Calculated properties

[PBEsol+D3(BJ)] Ca3MgO12 in C2: computed bandgap = 2.6 eV
[DFT (PBEsol)] galena (PbS) in Fm-3m, neutral Li interstitial, 32-atom cell: computed occupied-unoccupied gap = 0.000 eV
[DFT-LDA] Sr2Zn6In in P-3m1: DOS near EF (about ±0.4 eV) = 0.456 states/eV per atom
[DFT (PBEsol)] L12 Ni3Fe in Pm-3m, Si substituting for Ni, 1 in 24: DOS near EF (about ±0.4 eV) = 0.944 states/eV per atom, spin polarization near EF = -61.14 %, net magnetic moment of the simulation cell (spin only) = 36.55 Bohr magnetons, maximum atom-resolved spin moment = 2.895 Bohr magnetons
[optPBE-vdW] YZr5In6 in Immm, (001) surface plane, 20.0 Å thick film (remark: doubtful: it includes the strain energy of another functional's geometry): surface formation energy = 1.3 J/m²
[DFT-LDA] Mo2SSe2Te in Cm, sheet, layer count 4 (remark: doubtful): electron affinity = 4.3 eV
[r2SCAN meta-GGA] ScPd5In2 in I4/mmm: unit cell dimension a = 4.184 Å, unit-cell parameter c = 15.14 Å
[r2SCAN+D4] SrCaSSe in R3m, neutral missing Sr atom, 28-atom supercell (remark: doubtful: the moment doesn't fit the electron count, so bands are partly filled on this k-mesh): net magnetic moment of the simulation cell (spin only) = 1.792 Bohr magnetons, maximum atom-resolved spin moment = 0.312 Bohr magnetons